When the reactant complex of the gas-phase protolysis MoO2I2 + HN(CH3)2 → MoO2(N(CH3)2)I + HI (singlet) is calculated with r2SCAN-D4//ωB97X-D3(BJ) (remark: not checked against measurements), the ΔH_298 with respect to the isolated reactants is -77.0 kJ mol⁻¹.

When a top Sn atom (originally bonded to 5 O and 1 F) carrying 4 CF3COO (the surface has 4 F fewer) on fluorinated (110)-oriented rutile SnO2 with a surface fluorine concentration of 9.3 atoms nm⁻² (1.29 nm² cell) is calculated with r2SCAN+rVV10 (remark: a state may be metastable; sensitive to the slab's thickness), the Bader charge of the Sn atom is 2.65 e, the total Bader charge of the ligands is -2.67 e, the displacement of the Sn atom toward the vacuum is 2.98 Å, the shortest Sn-surface bond distance, d_min is 1.94 Å and the number of remaining Sn–surface bonds is 1.

We ran r2SCAN on Zn on Hf's site near the interface of amorphous HfO2 on amorphous InGa3Zn2O8 (0.9 Å into the amorphous HfO2 from interface 2, at a site bonded to 6 O) (remark: one site in one model; shallow levels aren't counted) and found that its q(EF = E_VBM), a-InGa3Zn2O8 is 0.00 e and its equilibrium defect charge in the n-type limit, EF = EC of amorphous InGa3Zn2O8 is -2 e.

We ran r2SCAN+rVV10 on the etch step (*Si)2(*SiCl)CCl → the surface without it + CCl2(g) (CCl2 leaving, with its neighbour's Cl; C in place of the reacting Si atom) on Si(100)(2×1) with two Cl atoms per dimer (one on each Si) (1.18 nm² cell) (remark: the saddle covers only part of the step) and found that its ZPVE correction to the barrier height is -0.09 eV.

When an O atom (bonded to 1 In and 2 Ga; 2.76 Å from the defect) at interstitial H (charge +1; as a hydroxyl; nearest metals Ga at 2.4 Å, Ga at 2.5 Å, Ga at 2.5 Å, Ga at 2.6 Å and In at 3.2 Å) in amorphous In-Ga oxide (In:Ga = 1:1) is calculated with LAK on r2SCAN geometries (remark: such values missed their lab check; a learned potential made the glass; the sign means little, as η is near 1), the ¹⁷O QCC (C_Q) is -4.17 MHz.

We ran RPBE at r2SCAN's lattice on substitutional Ca on the Y site next to H in an interstitial position in cubic yttrium sesquioxide (charge 0, C1 symmetry, local vibrational mode: the 3rd highest of 3, a bend or wag of H across its bond to O) and found that its ν_harm is 756 1/cm.

When an O atom (bonded to 2 In, 1 Ga and 1 Zn; 2.53 Å from the defect) at an O vacancy (charge +2; the missing O was bonded to 1 In, 1 Ga and 1 Zn; nearest metals Ga at 2.2 Å, In at 2.5 Å, Zn at 2.6 Å, In at 3.1 Å and Ga at 3.5 Å) in a-InGaZnO (In:Ga:Zn = 3:2:1) is calculated with HSE06 on r2SCAN geometries (remark: such values missed their lab check; a learned potential made the glass), the ¹⁷O QCC (C_Q) is -2.28 MHz.

We ran r2SCAN on In interstitial migration in tungsten monocarbide (space group P-6m2) (remark: not checked against measurements) and found that its migration barrier within the (001) plane is 1.59 eV, its formation energy of the highest transition state for In migration, referenced to bulk In is 16.27 eV, its E_int − E_min, with E_int for the true interstitial and E_min for the lowest-energy form, on a host site is 1.16 eV and its migration barrier for purely interstitial diffusion, without occupying a host lattice site is 3.13 eV.

We ran PBEsol on rescaled r2SCAN geometries on the Ni-B pair (Ni on Cu's site and interstitial B) in Cu (space group Fm-3m) (108-site supercell, 4.03 Å apart, sharing 1 host neighbour, B beside 6 Cu) (remark: not checked against measurements; the lone B has another site of nearly the same energy; may not be converged with the k-mesh) and found that its pair binding energy (positive when binding is favorable) is -0.002 eV.

We ran r2SCAN on HSE06 geometries on substitutional S on the O site next to a vacant Si site in alpha-quartz silicon(IV) oxide (space group P3_221) (charge +1, spin 1/2, about C1 symmetry, nucleus: Si with 4 O at 1.59 to 1.64 Å, 2.99 Å from the atom with the most spin) (remark: this charge is never the stable one; the isotropic part lacks core polarization) and found that its isotropic HFCC of ²⁹Si is 15.3 MHz and its anisotropic ²⁹Si hyperfine constant b (A∥ = a + 2b) is -1.57 MHz.

We ran r2SCAN+rVV10//rev-vdW-DF2 on the reaction CO* → C* + O* on Mo(110) precovered with 8.9 Cl per nm² (1.12 nm² cell) (remark: the same calculation in rev-vdW-DF2 missed its lab check on clean surfaces' barriers; the barrier may be too high, as the path starts above the reactants' lowest state; any barrier to entering the layer is left out) and found that its transition-state level on the energy profile, with the gas-phase reactant as zero is 0.12 eV.

When the band of the antisymmetric C-H stretch of CH3 bonded to Si (6 modes per cell) at the reacting site after the step N-H* + SiMe3(NMe2) → N-SiMe3* + HNMe2 on (10-10) surface of GaN with one NH2 group bonded to each outermost gallium and one hydrogen atom to each outermost nitrogen (1.0 nm² cell) is calculated with rev-vdW-DF2 (remark: the product may have lower forms), the mean internuclear distance r of the bonds taking part in the stretch is 1.103 Å.

When substitutional nitrogen (N_O) near the interface in an amorphous Al2O3-on-InGaZnO4 stack, both layers amorphous (0.6 Å into the amorphous InGaZnO4 from interface 2) is calculated with r2SCAN (remark: one site in one model; one charge is only metastable; the glass itself may hold the carrier; the same calculation in HSE06 missed its lab check), the thermodynamic transition level ε(0/-1) relative to the valence band maximum of amorphous InGaZnO4 is 1.53 eV.

We ran PBEsol on S migration by the interstitial mechanism in Cu2O (space group Pn-3m) (path: the lowest for long-range travel, charge 0) (remark: a rival form or path lies close; an unconfirmed saddle; depends on the cell's size; not checked against measurements) and found that its pressure derivative of the migration barrier, dE_m/dP is -12.0 Å^3.

We ran HSE06 on substitutional C on the O site next to substitutional S on the O site in monoclinic hafnium(IV) oxide (space group P2_1/c) (charge -1, spin 1/2, on the O site with 4 Hf at a mean 2.20 Å and the O site with 3 Hf at a mean 2.08 Å, about C1 symmetry, nucleus: C with 4 Hf at 2.17 to 2.26 Å and 1 S at 2.39 Å, part of the defect and with the most spin) (remark: this charge is never the stable one) and found that its isotropic HFCC for ¹³C is 46.9 MHz, its b(¹³C) (where A∥ = a + 2b) is 45.4 MHz, its atomic spin population (Voronoi partitioning) is 0.501 electrons, its l = 0 projected spin population in the atom's PAW sphere is 0.015 electrons and its p contribution to the site's PAW-sphere spin magnetisation is 0.260 electrons.

When a single Ag adatom at a close-packed step of Pt(100) is calculated with PBEsol (remark: the same calculation in r2SCAN+rVV10 missed its lab check on barriers), the migration barrier on the upper terrace, by hopping is 0.584 eV, the step-edge diffusion barrier (hopping along the step's foot) is 0.372 eV, the activation energy for hopping down over the step edge, starting at the upper edge is 0.674 eV and the ESB for a descending hop (descent transition state relative to terrace transition state) is 0.098 eV.